Ga2Ru2LuB (P4/mmm) by SevenNet-l3i5 (machine-learned potential) -> formation energy from the elements -0.5 eV/atom